According to PBE, Co1 Fe1 Ni2 (#123) has a mean density of states in a window of roughly ±0.4 eV centred on EF of 0.814 states/eV per atom, a spin polarization P close to the Fermi level of -52.89 %, a Hill shear modulus of 99.54 GPa, a Hill Young's modulus EH of 255.6 GPa, a highest phonon frequency at q = 0 for the cell used in the calculation of 271.6 cm-1 and a maximum site-projected spin moment of 2.772 μ_B.
At the r²SCAN level, the (110) surface of chalcopyrite CdSnAs2 (I-42d) (8.6 Å film) shows an IP of 5.2 eV.
According to RPBE, Al substituting for Cd (12-fold site) in KCd13 (Fm-3c) (1 in 26) (remark: doubtful: it includes the strain energy of another functional's geometry) has a substitutional energy of 0.1 eV.
According to PBE+D3(BJ), a two-dimensional (2D) nanosheet of Bi1 I2 Sb1 Se2 (#26) (1 layer) has a CBM depth below vacuum of 4.5 eV.